First-principles data

Q: What does r2SCAN on r2SCAN+rVV10 geometries give for a Pca2_1 ZrO2 (111) slab in vacuum (5 cation layers) (bulk polarization along c, N in place of O on the positive termination and H⁺ bound to the negative one, 1 of each per 46 Å² cell) (remark: not checked against measurements)?
A: The surface energy γ (mean of both faces, relative to the crystal and free NH3 and H2O at 0 K) is 1.5 J/m², the energy above the monoclinic bulk (space group P21/c), with NH3 and H2O referenced to the free molecules at 0 K is 466.7 meV per cation, the E(parent bulk) − E(monoclinic P21/c bulk) is 50.0 meV per cation and the energy change ΔE on adding charges to the faces of the bare film by uptake of NH3 and loss of H2O (per pair, negative when favoured) is 0.632 eV.

Task: estimate the detailed balance with unit sticking on rev-vdW-DF2 result for CH3CH2CH2CH3 adsorbed on the Ru (10-15) facet (remark: this method missed its lab check on binding energies).
Answer: log10 of the desorption rate constant in s⁻¹ at 200 °C 7.8, log10 of the desorption rate constant in s⁻¹ at 300 °C 9.2 and log10 of the desorption rate constant in s⁻¹ at 400 °C 10.2

Q: What does ωB97X-D3(BJ) give for gaseous MoCl5(NH2)⁻ (doublet, anion of: amidopentachloromolybdenum)?
A: The zero-point energy EZP is 0.882 eV.

Q: What does r2SCAN give for an O atom (bonded to 2 In and 2 Zn; 2.55 Å from the defect) at an O vacancy (charge +2; the missing O was bonded to 3 In and 1 Zn; nearest metals In at 2.2 Å, Zn at 2.3 Å, In at 2.4 Å, In at 2.6 Å and Ga at 3.1 Å) in amorphous InGaZnO4 (remark: such values missed their lab check; a learned potential made the glass)?
A: The C_Q(¹⁷O) is 1.95 MHz and the asymmetry ηQ of the quadrupole coupling tensor is 0.65.

Task: estimate the LAK on r2SCAN geometries result for a Ga atom (bonded to 5 O; to 4 O without the defect; 3.24 Å from the defect) at an O vacancy holding one H (charge +1; as H on metal; the missing O was bonded to 1 In and 2 Ga; nearest metals Ga at 1.8 Å, In at 2.1 Å, Ga at 2.8 Å, Ga at 3.2 Å and Ga at 3.2 Å) in amorphous phase of In-Ga-Zn-O with 1:3:2 cation stoichiometry (remark: such values missed their lab check; a learned potential made the glass).
Answer: gallium-71 quadrupolar coupling C_Q -11.1 MHz

Task: estimate the PBEsol result for the Ir_Al defect in CsCl-type ruthenium aluminide (remark: not checked against measurements).
Answer: defect relaxation volume 2.4 Å^3, m_loc (solute) 0.6 μB, defect-induced magnetic moment change ΔM 1.4 μB, slope of the defect formation energy versus biaxial strain in the (001) plane (tensile positive) -35 meV/% and dE_f/dε (uniaxial stress ∥ [100], tensile ε > 0) -12 meV/%

Q: What does PBE0-D3(BJ)/SMD//B3LYP-D4 with no outer waters give for the aqueous conversion of [Fe(C2H3N3)2(H2O)4]³⁺ (octahedral, sextet, ligand bound by 2 ring N, protonated at ring N ×2) to [Fe(C2H3N3)(C2H4N3)(OH)(H2O)3]³⁺ (octahedral, sextet, ligand bound by 2 ring N, protonated at ring N ×3) (balanced by liquid water; ligand, in any protonation state: 1,2,4-triazole) (remark: not checked against measurements)?
A: The standard Gibbs energy difference (products − reactants) at 25 °C is -4.1 kJ mol⁻¹.

Task: estimate the BEEF-vdW on rev-vdW-DF2 geometries result for an ordered monolayer of the thiol C2H6S (R-SH → RS* + ½ H2, R = ethyl) on Au(111) (clean surface) (4.58 molecules/nm², 1 per cell) (remark: not checked against measurements; without the metal adatoms that real thiolates bind; without the herringbone reconstruction).
Answer: energy of reaction per attached molecule starting from the unfunctionalised substrate and the gas (negative if downhill) -0.20 eV

Q: What does RPBE on rescaled rev-vdW-DF2 geometries give for outward diffusion of B at the Al-terminated Al3Ta(110) surface (1.4 B atoms/nm², from its most stable site up to 2.15 Å deep to that on the surface) (remark: not checked against measurements; a lower route may have been missed; the saddle leads to a state with a displaced host atom)?
A: The overall activation energy (no ZPE) is 1.33 eV.

Q: What does r2SCAN+rVV10 give for Si-doped polar orthorhombic (Pca2_1) HfO2 with Si on 3.12% of the cation sites and uncompensated vacancies on 1.56% of the O sites (σ = 0, single SQS configuration, Hf31SiO63)?
A: The average AIM (Bader) charge of Si is 3.30 e, the average AIM (Bader) charge of Hf is 2.69 e and the average AIM (Bader) charge of O is -1.38 e.

Task: estimate the r2SCAN+rVV10 result for polar orthorhombic (Pca21) Hf0.5Zr0.5O2 with Y on 3.12% of the cation sites and Ta on 3.12% of the cation sites (stress-free, one quasi-random Hf15Zr15YTaO64 cell, uniform polarization reversal with oxygen crossing the cation planes, through Pbcm).
Answer: transition-state cell volume normalized per cation site 32.76 Å^3 and calculated band gap (at the transition state) 4.3 eV

Task: estimate the PBEsol result for Cu migration by the vacancy mechanism in wurtzite ZnO (P63mc) (path: the lowest for long-range travel within one plane, on Zn's site, paired with a vacancy of Zn, charge -2) (remark: a rival form or path lies close; not checked against measurements).
Answer: migration volume (positive if pressure raises the barrier) -6.0 Å^3

Q: What does r2SCAN+rVV10 give for the band of the antisymmetric Al-N stretch of NH bonded to three Al (mixed with the skeletal bend at NH bonded to three Al; skeletal bend at Al bonded to F and three N; 7 modes per cell) on AlN(10-10), with one F on each top Al and one H on each top N (cell area 0.9 nm²)?
A: The harmonic frequency ω of the band's lowest-frequency mode is 651 cm-1 and the ω_harm (highest mode of the band) is 657 cm-1.

Task: estimate the LAK on r2SCAN geometries result for an O atom (neighbours Ga at 1.87 Å (which has 3 O), Zn at 2.01 Å (4 O), Zn at 2.01 Å (4 O), In at 2.14 Å (6 O); 2.82 Å from the defect) at an O vacancy (charge +1; the missing O was bonded to 2 Ga and 1 Zn; nearest metals Ga at 1.5 Å, Ga at 1.8 Å, Zn at 2.0 Å, In at 3.2 Å and Zn at 3.2 Å) in amorphous In-Ga-Zn oxide (In:Ga:Zn = 1:1:2) (remark: a learned potential made the glass; the structure isn't a minimum in HSE06; this form is never the stable one in HSE06).
Answer: spin-up minus spin-down s-electron count in the atomic PAW sphere 0.004 electrons and α minus β p-electron population in the atom's PAW sphere 0.065 electrons

Task: estimate the PBEsol ΔSCF on r2SCAN+rVV10 geometries result for a surface Ni atom (bonded to 6 Si, and to Zn of the adsorbate; 1.4 Å below the adsorbate-free surface's top heavy atom) beside reacted ZnEt2 (split into C2H5Zn (on Ni and Si) and C2H5 (on Si)) on pristine (010) facet of Pnma NiSi (smallest lattice constant b) (surface coverage 0.44 nm⁻²) (remark: its lab check passed, but had no case like this; the thin slab distorts; the surface is metastable, as it has a lower form; its calibration, in a metal, may not carry over; other products may be lower).
Answer: Ni 2p3/2 binding energy (referenced to the Fermi level, calibrated to one measured line) 853.39 eV

Task: estimate the r2SCAN+rVV10 result for Hf0.5Zr0.5O2 (polar orthorhombic Pca2₁) doped with Ga on 6.25% of the cation sublattice and charge-balanced by vacancies on 1.56% of O sites (biaxially strained (0%) (111) film, single Hf15Zr15Ga2O63 SQS, coherent polarization reversal through the tetragonal structure) (remark: not checked against measurements; the tetragonal structure is distorted).
Answer: switching barrier Eb 45.3 meV per formula unit, energy of the switched state relative to the initial state, with the dopant sites unchanged 35.2 meV per formula unit, half of the polarisation reversal 2P_s along the c-axis 44.7 μC/cm2 and out-of-plane spontaneous polarization 26.0 μC/cm2